Computed values

bare amorphous InGaZnO4, surface O atom (bonded to 2 Ga and Zn; 3.1 Å below the surface's top heavy atom); r²SCAN+rVV10 (remark: one small patch, and a learned potential made the glass); shortest O-Ga bond distance 1.86 angstrom; longest O–Ga bond length 1.95 angstrom; bond distance R(O–Zn) 1.89 angstrom
gas-phase reaction VCl → V + Cl; ωB97M-V//PBE0-D3(BJ) (remark: a ground state's spin is unsure); bond strength as the dissociation enthalpy at T = 298 K 418.7 kJ mol⁻¹; ΔGr at 298 K and 1 bar 391 kJ mol⁻¹; ΔGr at 500 K and 1 bar 372 kJ mol⁻¹; ΔGr at 700 K and 1 bar 352 kJ mol⁻¹
rs-GaN with 12.5 cation% Mg and 12.5 cation% Hf, relaxed lattice parameters and positions (zero stress), one Ga36Mg6Hf6N48 SQS, no configurational averaging; PBEsol (remark: the same calculation in r2SCAN+rVV10 missed its lab check); E − Ewz 468.4 meV per formula unit
gaseous OsO2F2, name: difluorodioxoosmium; CCSD(T)//ωB97X-D3(BJ) (remark: not checked against measurements); vertical IE 10.76 eV; adiabatic ionisation potential (AIP) 10.46 eV; vertical first electron affinity 2.00 eV; adiabatic electron affinity 3.07 eV; vertical electron detachment energy of the anion 3.76 eV
a-InGaZnO (In:Ga:Zn = 4:1:1), O atom (bonded to 4 In at 2.06 to 2.28 Å), melt-quench model no. 2, without defects; r²SCAN with semicore states (remark: such values missed their lab check; a learned potential made the glass; the sign means little, as η is near 1); C_Q (e²qQ/h) of ¹⁷O 2.46 MHz
3C-SiC (F-43m), W-for-C substitution (W_C), 1×10²⁰ cm⁻³ defects in the +2 charge state, W displaced from the lattice site on relaxation, without phonon–carrier scattering; PBEsol (partly with r²SCAN force constants) + T-matrix and Boltzmann transport (remark: the same calculation in r2SCAN missed its lab check on dopants that give free carriers; the defect's scattering is probably a little low; may not be converged in the phonon mesh; from a small supercell, whose images affect the defect strongly); lattice thermal conductivity κL at 200 K 144 W/(m K); lattice thermal conductivity κL at 400 K 103 W/(m K); lattice thermal conductivity κL at 600 K 81.4 W/(m K)
MoF6 on amorphous Si3N4 (4.3 NH2 and 4.3 NH per nm²), coverage 0.86 per nm², reacted: split into MoF5 (on N) and F (on Si), 1 Mo-F bond opened; RPBE-D3//r²SCAN+rVV10 (remark: not checked against measurements; one small patch, and a learned potential made the glass; the surface is metastable, as it has a lower form; other products may be lower); energy of reactive adsorption from the gas phase, negative for exothermic adsorption -3.14 eV
a-InGaZnO (In:Ga:Zn = 2:1:2), O atom (bonded to 3 In; 3.94 Å from the defect) at interstitial H (charge +1; as a hydroxyl; nearest metals Ga at 2.4 Å, In at 2.4 Å, In at 2.7 Å, Zn at 2.8 Å and Zn at 3.0 Å); r2SCAN (remark: such values missed their lab check; a learned potential made the glass); C_Q (e²qQ/h) of ¹⁷O 4.97 MHz; electric field gradient asymmetry parameter 0.23